| Formula | Symmetry | Theory | Calculated E$_{gap}$ [eV] |
|---|---|---|---|
| tetragonal NbZr$_{3}$O$_{8}$ | I-42m | r2SCAN meta-GGA | 0.30 |